Simulation summary

O diffusion along the Σ11 (113)[1-10] symmetric tilt grain boundary in fcc Rh
functional: DFT (PBEsol)
remark: the same calculation in r2SCAN missed its lab check
activation energy Q for diffusion parallel to [1-10], incl. any defect formation: 0.73 eV
activation energy Q for diffusion parallel to [33-2], incl. any defect formation: 1.49 eV
change in diffusion activation energy from bulk to boundary (direction of lowest activation energy): -0.75 eV
lowest grain-boundary diffusion activation energy relative to bulk, including the segregation energy: -1.46 eV

diffusion of S along the fcc Ag Σ5 (210)[001] symmetric tilt GB
functional: DFT (r2SCAN)
remark: this method missed its lab check
activation energy Q for diffusion parallel to [1-20], incl. any defect formation: 0.55 eV

Au self-diffusion in bulk fcc Au
functional: RPBE
remark: the same calculation in r2SCAN missed its lab check
diffusion activation energy Q, including any defect formation: 0.76 eV

bulk diffusion of Al in fcc Cu
functional: DFT (PBEsol)
remark: the same calculation in r2SCAN missed its lab check
diffusion activation energy Q, including any defect formation: 1.98 eV

Ti self-diffusion in bulk hcp Ti
functional: DFT (PBEsol)
remark: the same calculation in r2SCAN missed its lab check
diffusion activation energy Q, including any defect formation: 2.65 eV

Rh self-diffusion along the coincidence interface of Rh(111) with Al-terminated α-Al2O3(0001), matched at 3:1 surface cells, rotated by 30°, Al2O3 strained by -2.2% and -2.2%
functional: RPBE
remark: the same calculation in r2SCAN missed its lab check; an idealized interface; the cell's two interfaces act on each other across the thin layer
activation energy Q for diffusion parallel to [-101], incl. any defect formation: 2.36 eV
activation energy Q for diffusion parallel to [1-21], incl. any defect formation: 2.36 eV
change in diffusion activation energy from bulk to boundary (direction of lowest activation energy): -1.08 eV

Rh self-diffusion along the coincidence interface of Rh(111) with two sheets of graphene, matched at 13:16 surface cells, rotated by 13.9°, graphene strained by -1.6% and -1.6%
functional: RPBE+D4
remark: the same calculation in r2SCAN missed its lab check; an idealized interface; its dispersion energy is unsure
activation energy Q for diffusion parallel to [-101], incl. any defect formation: 2.64 eV
activation energy Q for diffusion parallel to [1-21], incl. any defect formation: 2.64 eV
change in diffusion activation energy from bulk to boundary (direction of lowest activation energy): -2.04 eV

Ir self-diffusion along the coincidence interface of Ir(111) with N-terminated wurtzite AlN(000-1), matched at 4:3 surface cells, rotated by 30°, AlN strained by 1% and 1%
functional: DFT (PBEsol)
remark: the same calculation in r2SCAN missed its lab check; an idealized interface
activation energy Q for diffusion parallel to [-101], incl. any defect formation: 2.81 eV
activation energy Q for diffusion parallel to [1-21], incl. any defect formation: 2.81 eV
change in diffusion activation energy from bulk to boundary (direction of lowest activation energy): -1.89 eV

B diffusion along the Σ3(112)[1-10] symmetric tilt GB in bcc Mo
functional: DFT (PBEsol)
remark: the same calculation in r2SCAN missed its lab check
activation energy Q for diffusion parallel to [1-10], incl. any defect formation: 1.80 eV
activation energy Q for diffusion parallel to [11-1], incl. any defect formation: 1.81 eV
change in diffusion activation energy from bulk to boundary (direction of lowest activation energy): 0.57 eV
lowest grain-boundary diffusion activation energy relative to bulk, including the segregation energy: -0.73 eV

Cu self-diffusion along the coincidence interface of Cu(111) with W(110), matched at 10:8 surface cells, rotated by 5.3°, W strained by -0.3% and -2.3%
functional: RPBE
remark: the same calculation in r2SCAN missed its lab check; an idealized interface
activation energy Q for diffusion parallel to [-101], incl. any defect formation: 1.65 eV
activation energy Q for diffusion parallel to [1-21], incl. any defect formation: 1.53 eV
change in diffusion activation energy from bulk to boundary (direction of lowest activation energy): -0.16 eV

Cu diffusion along the Σ3(112)[1-10] symmetric tilt GB in fcc Al
functional: RPBE
remark: the same calculation in r2SCAN missed its lab check
activation energy Q for diffusion parallel to [1-10], incl. any defect formation: 0.66 eV
activation energy Q for diffusion parallel to [11-1], incl. any defect formation: 1.21 eV

Ir self-diffusion along the coherent interface of Ir(111) with Ru(0001), matched at 1:1 surface cells, rotated by 0°, Ru strained by 0.5% and 0.5%
functional: DFT (PBEsol)
remark: the same calculation in r2SCAN missed its lab check; an idealized interface
activation energy Q for diffusion parallel to [-101], incl. any defect formation: 4.66 eV
activation energy Q for diffusion parallel to [1-21], incl. any defect formation: 4.66 eV

interfacial diffusion of N along the Ti-terminated Rh(111)–TiN(111) coincidence boundary, matched at 16:13 surface cells, rotated by 13.9°, TiN strained by -0.4% and -0.4%
functional: DFT (r2SCAN)
remark: this method missed its lab check; an idealized interface
activation energy Q for diffusion parallel to [-101], incl. any defect formation: 2.10 eV
activation energy Q for diffusion parallel to [1-21], incl. any defect formation: 2.10 eV
change in diffusion activation energy from bulk to boundary (direction of lowest activation energy): 0.86 eV
lowest grain-boundary diffusion activation energy relative to bulk, including the segregation energy: -1.17 eV

Mo self-diffusion along the coincidence interface of Mo(110) with Si-terminated 3C-SiC(111), matched at 6:5 surface cells, rotated by 19.5°, SiC strained by 2.3% and 0.2%
functional: DFT (PBEsol)
remark: the same calculation in r2SCAN missed its lab check; an idealized interface
activation energy Q for diffusion parallel to [-111], incl. any defect formation: 2.51 eV
activation energy Q for diffusion parallel to [1-12], incl. any defect formation: 2.62 eV
change in diffusion activation energy from bulk to boundary (direction of lowest activation energy): -1.71 eV

C in bcc Nb (lattice diffusion)
functional: DFT (r2SCAN)
remark: this method missed its lab check
diffusion activation energy Q, including any defect formation: 1.39 eV

Cu diffusion along the symmetric tilt grain boundary of hcp Ru with boundary plane (10-13) and tilt axis [1-210]
functional: DFT (PBEsol)
remark: the same calculation in r2SCAN missed its lab check
activation energy Q for diffusion parallel to [1-210], incl. any defect formation: 3.31 eV
activation energy Q for diffusion parallel to [30-3-2], incl. any defect formation: 5.21 eV
change in diffusion activation energy from bulk to boundary (direction of lowest activation energy): -1.71 eV
lowest grain-boundary diffusion activation energy relative to bulk, including the segregation energy: -2.33 eV

Ir self-diffusion along the Σ7 (321)[-111] symmetric tilt grain boundary in fcc Ir
functional: DFT (r2SCAN)
remark: this method missed its lab check
activation energy Q for diffusion parallel to [-111], incl. any defect formation: 2.10 eV
activation energy Q for diffusion parallel to [1-45], incl. any defect formation: 2.74 eV
change in diffusion activation energy from bulk to boundary (direction of lowest activation energy): -2.22 eV